Calculated properties

[transition-state theory on HSE06-D3(BJ)//r2SCAN+rVV10] hydroxylated monoclinic ZrO2(-111) with 4.5×10¹⁴ cm⁻² bridging OH groups, reaction O-Hf(NEtMe)3* + H2O → O-Hf(NEtMe)2(OH)* + HNEtMe (co-reactant's ligand exchange; following O-H* + Hf(NEtMe)4 → O-Hf(NEtMe)3* + HNEtMe; the grafted Hf is bonded to two O of the surface), 1.33 nm² cell (remark: r2SCAN+rVV10 missed its lab check on barriers; a higher saddle may lie on the way; the barrier may be largely the molecule's release from another site): lg(r/s⁻¹) per free surface site, gas → TS, 1 Torr, 300 °C = 2.3, lg(r/s⁻¹) per free surface site, gas → TS, 1 Torr, 400 °C = 2.2, log10 k (s⁻¹) for barrier crossing from the adsorbed state, 100 °C = -1.6, log10 k (s⁻¹) for barrier crossing from the adsorbed state, 200 °C = 1.5, log10 k (s⁻¹) for barrier crossing from the adsorbed state, 300 °C = 3.4, log10 k (s⁻¹) for barrier crossing from the adsorbed state, 400 °C = 4.8
[r2SCAN on r2SCAN+rVV10 geometries] CoSi2(111) (bare, Si-Co-Si termination), I atom (bonded to Co and Si of the surface; one of 2 alike) of reacted SiH2I2 (split into SiH2 (on Co and Si) and 2 × I (on Co and Si)), coverage 0.91 per nm² (remark: other products may be lower): net Bader charge of the iodine atom in the ground state = -0.27 e, Q_Bader of I (final state, incl. core-hole charge) = 0.06 e, gain in QTAIM electron population of the adsorbate due to the core hole (exaggerates the charge transfer) = 0.75
[r2SCAN-D4/SMD//B3LYP-D4] Ge–H bond-breaking reaction between HF and the GeH(GeH3)2–H cluster model of Ge in water, 1 further explicit water, etchant at 1 mol/L, direct path with no adduct (remark: this method missed its lab check): Gibbs free energy of the reactant complex relative to the separated reactants at 25 °C = 26.2 kJ mol⁻¹, Gibbs free energy of activation for Ge–F bond formation, Ge–H bond cleavage and H transfer at 25 °C relative to the separated reactants = 159.7 kJ mol⁻¹, free energy of the product complex with respect to the isolated reactants at 25 °C = 9.6 kJ mol⁻¹
[r2SCAN+rVV10//rev-vdW-DF2] SiH3SiH2SiH2* → SiH2SiH2* + SiH3* on Si-terminated Mo3Si(110) (remark: not checked against measurements; an adsorbate has partly split): energy change of the surface reaction, each species adsorbed on its own = -1.26 eV
[LDA] Hf-doped wurtzite AlN with Hf on 6.25% of cation sites and charge-compensating vacancies on 2.08% of cation sites, (0001) film at -3% biaxial strain, one quasi-random Al44Hf3N48 cell (remark: not checked against measurements): static dielectric constant perpendicular to c at fixed strain = 8.38, static dielectric constant along c at fixed strain = 9.90
[r2SCAN+rVV10] hydrogenated amorphous silicon carbonitride (SiCN:H) with 39% H (modelled as Si36N22C28H54), reaction Si-CH3 + HBr → Si-Br + CH4 of one molecule with one Si-CH3 bond, at one 1.86 Å bond picked as typical, with the attacked Si bonded to 2 N and 2 C, and the leaving C to 3 H and 1 Si at angles of 110°, 111° and 112° to the bond, at the transition state (remark: the glass is a bond-switching model): imaginary-mode wavenumber with the rest of the host held rigid = 88 1/cm, Si···C separation of the attacked centre and the leaving atom = 2.72 Å, Si(attacked)–Br(molecule) distance = 3.57 Å, separation of the migrating hydrogen from the molecule-derived bromine = 2.67 Å, separation between the departing carbon and the hydrogen being transferred = 1.13 Å
[r2SCAN ΔSCF on r2SCAN+rVV10 geometries] clean (110) surface of molybdenum, W atom (in C4O4W; bonded to 4 C and O, and to 2 Mo of the surface) of the adsorbed product of the step W(CO)5* → W(CO)4* + CO* (earlier: W(CO)6 dissociates at its bond to CO), coverage 0.89 per nm² (remark: its lab check passed, but had no case like this; its calibration, in a metal, may not carry over; the product may have lower forms; less sure for a transition metal in a compound): W 4f7/2 core-electron binding energy (CEBE) from EF on a scale anchored to one measured line = 31.67 eV
[transition-state theory on ωB97M-V//r2SCAN+rVV10] amorphous SiO2 surface with an OH density of 4.1 nm⁻², reaction O-[C3H9Si]* + MoO2Cl2 → O-MoOCl2(O[C3H9Si])* at a full inhibitor layer of (dimethylamino)trimethylsilane (bound by SiMe3(NMe2) + H* → SiC3H9* + C2H7N; 2.8 per nm²), 1.45 nm² cell, gas at 10 Pa (remark: not checked against measurements; an unconfirmed saddle; one patch of a glass that a learned potential made; the product can fall back, so it assumes a further step that takes 1 s; the slab has a lower form; with estimated vibrations): log10 of the net rate per site in s⁻¹ at 250 °C, for this reaction in the absence of competing ones = -11.6, log10 of the net rate per site in s⁻¹ at 400 °C, for this reaction in the absence of competing ones = -12.0, log10 of the net rate per site in s⁻¹ at 550 °C, for this reaction in the absence of competing ones = -12.4
[PBE0-D3(BJ)//ωB97X-D3(BJ)] gaseous C5Me5H, name: pentamethylcyclopentadiene: IE_v = 7.12 eV, adiabatic ionization energy (AIE) = 6.87 eV
[harmonic transition-state theory on rev-vdW-DF2] reaction Rh(acac)3* + H* → Rh(acac)2* + Hacac* on Al/Rh-terminated RhAl(110), Hacac: acetylacetone (enol), acac: acetylacetonate (remark: this method missed its lab check on barriers; a lower path, on which other bonds change too, may exist; only an estimate, as no saddle converged): log10 k_fwd (s⁻¹ per site, unit coverages) at 200 °C = 4.5, log10 k_fwd (s⁻¹ per site, unit coverages) at 300 °C = 6.1, log10 k_fwd (s⁻¹ per site, unit coverages) at 400 °C = 7.3, log10 of the reverse reaction rate per site in s⁻¹ at unit coverages and 300 °C = -7.0
[ωB97X-D3(BJ)] gaseous RuI(CO)2, name: dicarbonyliodoruthenium: zero-point energy = 0.474 eV, min. harmonic vib. freq. = 40 1/cm, max. harmonic vib. freq. = 2173 1/cm
[RPBE] adsorbed niobium atom on the Al-terminated (110) facet of Al3Nb in the D0_22 phase, ideal cut, lowest-energy termination (remark: not checked against measurements; its lowest form is Nb on Al's site plus Al adatom; uses lower magnetic states in which it wasn't relaxed): effective formation energy for the stoichiometric composition of the bulk at 300 °C, relative to that bulk = 1.94 eV
[CCSD(T)//ωB97X-D3(BJ)] reaction BH(OH2)(g) → B(OH2)(g) + H(g) (remark: not checked against measurements; a structure keeps a stray imaginary mode; the neutral has a lower form): bond cleavage energy at 0 K = 3.58 eV
[ωB97X-D3(BJ)] gaseous Mo(iPr)Cl5, name: pentachloro(isopropyl)molybdenum: Mo–C interatomic distance (central atom to ligand) = 2.243 Å, shortest Mo–Cl bond length (central atom to ligand) = 2.246 Å, longest Mo–Cl distance from the central atom to a ligand = 2.358 Å, smallest angle between Mo–C and Mo–Cl bonds at the same Mo atom = 73 °, largest ∠C–Mo–Cl = 151 °, min ∠Cl-Mo-Cl = 79 °
[RPBE//rev-vdW-DF2] *TaBr5 + *AlI3 → *AlBrI3 + *TaBr4 on Al-terminated Al3Ta(110) (remark: further bonds break past the saddle): ΔE‡ from the separately adsorbed reactants = 1.14 eV
[HSE06//r2SCAN+rVV10] rearranged fluorinated m-HfO2(-111) with surface F, after 1.5 O/nm² are each replaced by 2 F, 1.31 nm² cell (remark: a rebuilt layer, which a real surface needn't reach): vacuum level shift relative to the unmodified surface, referenced to the electrostatic potential deep in the slab = 0.22 eV
[optB88-vdW//r2SCAN+rVV10] bare ruthenium(0001), bis(ethylcyclopentadienyl)ruthenium adsorbed on a full inhibitor layer of 3-hexyne (bound by hexyne → C6H9* + ½ H2; 3.2 per nm²), less one molecule per cell,, 1.57 nm² cell (remark: not checked against measurements): molecular ΔE_ads (negative for binding) = -0.93 eV
[DD-PBE0 on HSE06 geometries] wurtzite AlN (P63mc, No. 186), vacancy-H pair (V_N–H_i), charge +1, spin 1/2, about C1 symmetry, nucleus: N with 4 Al at 1.85 to 1.90 Å, 1.85 Å from the atom with the most spin, mean of 2 alike (remark: this charge is never the stable one; the sign means little, as η is near 1): e²Qq/h (¹⁴N) = 0.15 MHz
[harmonic transition-state theory on optB88-vdW//rev-vdW-DF2] TiI3(a) → TiI2(a) + I(a) step on the C49-TiSi2(021) slab terminated by Si (bulk cell with a < c < b) (remark: the same calculation in rev-vdW-DF2 missed its lab check on barriers): log10 of the forward rate constant in s⁻¹ at 200 °C = 10.0, log10 of the forward rate constant in s⁻¹ at 300 °C = 10.4, log10 of the forward rate constant in s⁻¹ at 400 °C = 10.7, log10 of the reverse reaction rate per site in s⁻¹ at unit coverages and 300 °C = 7.1
[r2SCAN] N segregant at the Ti-terminated Mo(110)/TiN(111) coincidence interface, one solute atom per 0.98 nm², matched at 14:13 surface cells, rotated by 0.8°, TiN strained by 0.2% and -2.7% (remark: this method missed its lab check; an idealized interface, with no sites tried inside the TiN): Rice-Wang change in work of separation per solute atom, solute on the TiN fracture surface (negative if embrittling) = -0.41 eV, change in ideal work of separation per unit area on solute segregation, solute remaining on the TiN surface = -0.07 J m⁻²
[LDA] layered Ruddlesden-Popper perovskite Ba2HfO4, stress-free, space group I4/mmm, the ideal Ruddlesden-Popper cell's axes a ≤ b, single domain at 0 K and fixed strain: static k-value in the a direction = 40.9, static dielectric tensor component εbb = 40.9, static permittivity parallel to the c axis = 18.8
[RPBE] coherently strained Cu on Ni(111) (remark: the same calculation in r2SCAN+rVV10 missed its lab check on wetting): incremental formation energy per atom of layer 2 vs. unstrained bulk metal = 0.00 eV, incremental formation energy per atom of layer 3 vs. unstrained bulk metal = 0.02 eV, energy per film atom to move the first monolayer from on top of the substrate to just below its top layer = 0.22 eV
[r2SCAN+rVV10] amorphous MgSiO3, reaction Si-O + HF → Si-F + H-O of one molecule with one Si-O bond, at one 1.64 Å bond picked for a low transition state, with the attacked Si bonded to 4 O, and the leaving O to 1 Si and 2 Mg at angles of 125° and 141° to the bond, before the molecule comes (remark: a learned potential made the glass): partial charge of the attacked silicon from Bader analysis = 3.22 e, AIM charge on the departing oxygen atom = -1.64 e
[scalar-relativistic LDA] isolated system of one neutral aluminum atom and one neutral bromine atom, lowest electronic state found, relative to the separate atoms (remark: not checked against measurements): V(r = 0.2 Å) = 8643.1 eV, V(r = 0.25 Å) = 5404.6 eV, V(r = 0.3 Å) = 3521.8 eV, V(r = 0.35 Å) = 2388.6 eV, V(r = 0.4 Å) = 1687.8 eV, V(r = 0.45 Å) = 1237.4 eV